Ru(0001)-(2×2) with 0.25 ML of O in hcp sites, Co atom (bonded to N and 3 C, and to 3 Ru of the surface) of intact adsorbed Co(CO)3(NO), coverage 0.99 per nm² by RPBE ΔSCF on r2SCAN+rVV10 geometries (remark: its lab check passed, but had no case like this; its calibration, in a metal, may not carry over; less sure for a transition metal in a compound) -> Co 2p3/2 core-level binding energy relative to E_F (calibrated against one experimental peak) 779.86 eV
pristine (0001) facet of β-phase Si3N4, C atom (bonded to 2 F and 2 C; C-F 1.33 Å, C-C 1.57 to 1.58 Å; one of 3 alike) of intact adsorbed octafluorocyclobutane, coverage 0.67 per nm² by r2SCAN+rVV10 (remark: the surface is metastable, as it has a lower form; at best metastable, as a reacted form is lower) -> height h above the top non-H atom of the adsorbate-free slab 2.8 angstrom
H2* on Rh(100) by RPBE//rev-vdW-DF2 (remark: the same calculation in rev-vdW-DF2 missed its lab check; some starts fell apart, so it may be short-lived) -> E_ad (negative = bound) 0.05 eV
Mo (Im-3m), cleavage through a sheet of Li on Mo sites in the (100) plane, 2.52 Li per nm² or 1 per 4 primitive cells of the plane, neutral cell, cut between atomic planes 1.58 Å apart by r2SCAN (remark: r2SCAN probably overstates the clean faces' magnetism) -> maximum atomic moment m_max at a rigid cleavage opening of 2.2 Å 1.00 μ_B, maximum atomic moment m_max in the large-separation limit of rigid cleavage 1.14 μ_B
gas-phase H2O activation by Pt(CH2CHCH2)2 through oxidative addition to yield PtH(CH2CHCH2)2(OH) by ωB97X-D3(BJ) (remark: the path may end in a higher isomer of the product) -> Δ_rS(298 K, 1 bar) -152.8 J/(mol K), zero-point energy difference (products minus reactants) 8.4 kJ/mol
Ge(100)-2×1 saturated with one OH and one H per dimer (OH groups aligned on one side of the row), band of the bend of OH bonded to Ge (mixed with the antisymmetric N-C stretch of CH3 bonded to N; rock of CH3 bonded to N; one mode per cell) at the reacting site after the step O-H* + Hf(NMe2)4 → O-Hf(NMe2)3* + HNMe2, 1.3 nm² cell by PBEsol (remark: not checked against measurements; another conformer than in r2SCAN+rVV10; the product may have lower forms) -> I_IR per cell (E ⊥ surface) 35 km/mol
bare amorphous InGaZnO4, one impact of a neutral 15 eV Ar atom, incident along the normal, aimed at a point 0.1 Å from the highest In atom, on a line that passes 1.69 Å from O at the top and 0.10 Å from In 1.2 Å below the top, slab at 0 K, at the moment of the greatest force on the projectile by r2SCAN+rVV10 on r2SCAN geometries (remark: not checked against measurements; one trajectory, not a mean; a learned potential made the glass) -> E_pot relative to the resting slab plus the isolated projectile 10.58 eV
wurtzite AlN (P6_3mc), substitutional Pd impurity at the Al site, charge 0, spin 3/2, about C3v symmetry, nucleus: N with 4 Al at 1.89 to 1.91 Å, 3.07 Å from the atom with the most spin by r2SCAN on HSE06 geometries -> ¹⁴N quadrupole coupling constant e²qQ/h 0.09 MHz, spin density integrated over the atom's Voronoi cell 0.026 electrons
amorphous-phase GeSe, one H2 molecule, at one cell's lowest site, centred 2.91 Å from the nearest atom of the undisturbed glass, closest contact H to Se 2.75 Å by PBE0-D3(BJ) on r2SCAN+rVV10 geometries (remark: not checked against measurements; a learned potential made the glass) -> ΔE_sol (free gas → dissolved state, negative if exothermic) -0.07 eV
ZrSi2 (Cmcm), interstitial vanadium diffusion, axes c < a < b by r2SCAN (remark: not checked against measurements) -> migration barrier within the (010) plane 3.05 eV, upper bound on the 3D migration barrier 5.74 eV, solution energy at the highest saddle point, relative to bulk V 3.82 eV
reaction Pt(CH3)2(CO)2* → Pt(CH3)2(CO)* + CO* on Si-terminated PtSi(011) (axes b < a < c) precovered with 5.7 I per nm², 1.58 nm² cell by optB88-vdW//rev-vdW-DF2 (remark: the same calculation in rev-vdW-DF2 missed its lab check on clean surfaces' barriers; the surface itself rearranges; the barrier may be too high, as the path starts above the reactants' lowest state; no saddle was found on the path) -> forward barrier on the proposed reaction coordinate, measured from the adsorbed reactant 0.94 eV
alpha-quartz SiO2 (P3221), N on O's site next to interstitial Na, charge -1, spin 1/2, about C1 symmetry, nucleus: O with 2 Si at 1.59 to 1.71 Å, 1.71 Å from the atom with the most spin by HSE06 (remark: this charge is never the stable one) -> isotropic hyperfine parameter a for ¹⁷O -136 MHz, electron–nuclear dipolar coupling constant T for ¹⁷O (A∥ = A_iso + 2T) -18.3 MHz, ¹⁷O NQCC -4.54 MHz, EFG asymmetry parameter η 0.47, spin density integrated over the atom's Voronoi cell 0.139 electrons, PAW-sphere s spin population of the atom 0.015 electrons
SiO2/4H-SiC structure with polar interfaces, Si atom (bonded to 4 C at 1.81 to 1.90 Å; bonded to the added C; 5.8 Å into the 4H-SiC from the interface at the Si face (0001) of 4H-SiC) at interstitial C (charge -2; 6.6 Å into the 4H-SiC from the interface at the Si face (0001) of 4H-SiC) in a stack by PBEsol ΔSCF on HSE06 geometries (remark: atoms' shifts narrowly missed their lab check; one small model of the interface; the frozen core made Si's shifts 12% too large in test molecules) -> Si 2p core-level shift relative to the mean binding energy inside defect-free 4H-SiC -1.01 eV, Si 2p core-level shift in the initial-state approximation, relative to the average for atoms inside the 4H-SiC in the absence of the defect -0.96 eV, core-hole relaxation contribution to the Si 2p chemical shift vs. the defect-free 4H-SiC interior average -0.05 eV
near-interface Sn_Ga plus H in an a-HfO2/a-InGa3Zn2O8 stack, 1.2 Å into the amorphous InGa3Zn2O8 from interface 1 by HSE06 (remark: one site in one model; one charge is only metastable; includes a wider rearrangement of the stack; this method missed its lab check) -> ε(+2/+1) − E_VBM, a-InGa3Zn2O8 4.64 eV
CHCHCCHCH* on Ir(100) by RPBE//rev-vdW-DF2 (remark: the same calculation in rev-vdW-DF2 missed its lab check) -> ΔE_f [CH4(g)/H2(g) reference] 4.92 eV
polar o-Hf0.5Zr0.5O2 co-doped on the cation sublattice with Al (6.25%) and Ta (6.25%), clamped to the polar phase's (001) plane at +2% biaxial strain, in its own lowest orientation, one quasi-random Hf14Zr14Al2Ta2O64 cell by r2SCAN+rVV10 -> volume per cation site 33.81 Å3, average biaxial film stress σ_f (compressive negative) 4.8 GPa
corundum (Al2O3), substitutional Mg impurity at the Al site paired with an interstitial H atom, net spin 1 μB at charge +1 and 0 μB at charge 0, in a metastable form at charge +1 by HSE06 (remark: one charge is never the lowest (negative U); from an extrapolated curve; such barriers missed their lab check, and real ones can be far lower) -> height of the crossing point above the initial-state minimum in the configuration coordinate diagram, hole capture at q = 0 0.20 eV, Marcus-theory energy barrier to hole capture, initial charge 0 0.22 eV
clean (-111) face of HfO2 in the monoclinic phase, C atom (bonded to 3 F and C) of intact adsorbed CF3COOH, coverage 0.76 per nm² by r2SCAN ΔSCF on r2SCAN+rVV10 geometries (remark: not checked against measurements; at best metastable, as a reacted form is lower; a bond of the surface opens) -> C 1s CLS vs. the C site with 3 F and one C as bonded neighbors in gas-phase CF3COOH -2.08 eV, C 1s BE shift due to initial-state effects (ref. C bound to 3 F and C in CF3COOH vapour) -0.81 eV, C 1s final-state shift vs. C with 3 F and one C as nearest neighbors in CF3COOH vapor -1.27 eV
wurtzite ZnO (P63mc), Mg on Zn's site next to a vacancy of O, net spin 0 μB at charge +2 and 1 μB at charge +1 by DD-r2SCAN (remark: one charge is never the lowest (negative U); the pair isn't bound at some charges; from an extrapolated curve; such values missed their lab check) -> Franck–Condon energy E_FC in final charge state +1, from the ground-state geometry of initial charge state +2 1.07 eV, dimensionless Huang–Rhys coupling constant S for the defect relaxing in charge state +1 from its charge +2 geometry 56
H_i near the o-HfO2(100)/a-Al2O3 interface, 0.2 Å into the amorphous Al2O3 from interface 1, bonded to 1 O at charge +1, bonded to 2 Al at charge -1 by r2SCAN (remark: one site in one model; a metastable level in HSE06; the H stays a proton, with its electrons on the stack's own atoms; the same calculation in HSE06 missed its lab check) -> thermodynamic transition level (+1/0) with respect to the valence band maximum of orthorhombic HfO2 4.57 eV
BN (F-43m), interstitial Ti atom, neutral, 1e20 defects/cm³ by r2SCAN + T-matrix and Boltzmann transport (remark: this method missed its lab check) -> average phonon-defect scattering rate at 3 THz 0.81 ns⁻¹, average phonon-defect scattering rate at 4 THz 2.9 ns⁻¹, average phonon-defect scattering rate at 6 THz 27 ns⁻¹, average phonon-defect scattering rate at 8 THz 320 ns⁻¹, average phonon-defect scattering rate at 12 THz 220 ns⁻¹, average phonon-defect scattering rate at 16 THz 240 ns⁻¹
product complex of the gas-phase ligand exchange Ir(hfac)(CO)2 + Zn(C2H5)2 → Ir(C2H5)(CO)2 + Zn(C2H5)(hfac), singlet; hfac: hexafluoroacetylacetonate by r2SCAN-D4//ωB97X-D3(BJ) (remark: not checked against measurements) -> H − H(separated reactants) at 298 K -66.1 kJ/mol
5-atom bismuth nucleus on the clean RuO2(110) surface, lowest form found, unreacted with the surface by RPBE (remark: the same calculation in r2SCAN+rVV10 missed its lab check; the slab's magnetism may be an artefact) -> cluster binding energy per atom vs. separated adatoms on the surface (positive = bound) 0.51 eV, binding energy of one atom to the rest of the adsorbed cluster, relative to an isolated adatom (positive if bound) 0.46 eV, mean adsorption energy per atom relative to free atoms (positive = exothermic) 2.22 eV, splitting energy into 3-atom + 2-atom adsorbed clusters -0.01 eV
CH3(ads) on Al3Ti(110) (Al-term., 3.6 N(CH3)2/nm² preadsorbed), 1.4 nm² cell by RPBE//rev-vdW-DF2 (remark: the same calculation in rev-vdW-DF2 missed its lab check on clean surfaces) -> E_ad (negative = bound) -1.46 eV, coverage-induced change in adsorption energy from the clean surface (positive if weaker) 0.15 eV
intermediate of the gas-phase ligand exchange Sc(N(CH3)2)3 + Zn(C2H5)2 → Sc(N(CH3)2)2(C2H5) + Zn(N(CH3)2)(C2H5), singlet, with both the old and the new bonds by ωB97X-D3(BJ) -> relative entropy at 298 K and 1 bar (vs. separated reactants) -193.5 J/(mol K), Hirshfeld charge of the first reactant fragment -0.06 e
one Ne atom on free-standing monolayer 1H-MoS2 with a double S vacancy spanning both faces at minimum separation by transition-state theory on RPBE-D3(0) on r2SCAN+rVV10 geometries (remark: not checked against measurements; bonds of the sheet break open; assumes that the spin changes freely; rough, by a factor of ten or more; no tunnelling) -> log10 k (through-sheet barrier-crossing rate k in s⁻¹ per opening, from gas at 1 bar, 25 °C) -110.3, log10 k (through-sheet barrier-crossing rate k in s⁻¹ per opening, from gas at 1 bar, 400 °C) -45.4
wurtzite GaN with 33.3% Gd on the cation sublattice, (0001) film at -1% biaxial strain, one quasi-random Ga32Gd16N48 cell, uniform polarization reversal through the layered hexagonal structure by PBEsol (remark: not checked against measurements) -> ΔE_sw (switching barrier) 365.8 meV per formula unit, energy difference between the reversed and initial states at fixed dopant positions 1.7 meV per formula unit
single Mg adatom on monolayer MoTe2 by r2SCAN+rVV10 (remark: this method missed its lab check on metal adatoms) -> ΔE_ads from the free atom (negative = exothermic) -0.347 eV
ordered Hf0.5Zr0.5O2 (Pc), substitutional La impurity at the Hf site paired with a substitutional W impurity at the Hf site, polar orthorhombic phase, Hf and Zr in alternate (001) planes, charge -2, spin 3/2, about C1 symmetry, nucleus: Zr with 7 O at 2.05 to 2.31 Å, 3.46 Å from the atom with the most spin by HSE06 (remark: hardly checked against measurements for such a metal; the isotropic part is numerically unsure by about 3 MHz; the isotropic part lacks core polarization) -> isotropic ⁹¹Zr HFCC -5.88 MHz
a-In-Zn-O (cation ratio In:Zn = 1:1), O atom (bonded to 1 In and 3 Zn; 3.93 Å from the defect) at interstitial H (charge -1; as H on metal; nearest metals Zn at 1.7 Å, Zn at 1.8 Å, Zn at 2.8 Å, Zn at 3.1 Å and In at 3.5 Å) by r2SCAN (remark: not checked against measurements; a learned potential made the glass; usually not the lowest form at this charge; without the cell's charged background, about 0.2 eV higher per unit of positive charge; with the core hole its sign may differ) -> O 1s XPS binding energy shift (initial-state approximation) referenced to the mean of all O sites in the defect-free film -0.07 eV, initial-state ΔBE(O 1s) vs. the same atom without the defect -0.20 eV
bixbyite In2O3 (Ia-3), substitutional Ga impurity at the In site paired with a vacant In site, on the In site with 6 O neighbours at a mean 2.19 Å and the In site with 6 O neighbours at a mean 2.19 Å, net spin 1 μB at charge -2 and 0 μB at charge -3, in a metastable form at charge -3 by HISS (remark: one charge is never the lowest (negative U); the host also self-traps holes; such values missed their lab check) -> photon energy of vertical emission on hole capture at charge -3, if radiative 1.23 eV
Ta2N (P-31m), dissolved Ge, rich limits set by the pure elements or spontaneous vacancies, ignoring other compounds by PBEsol on r2SCAN geometries (remark: not checked against measurements; a lower, disordered structure isn't counted; this route is in doubt) -> activation energy for interstitial diffusion at equilibrium under Ta-rich conditions, referenced to the most stable site 3.87 eV, activation energy for interstitial diffusion at equilibrium under N-rich conditions, referenced to the most stable site 5.37 eV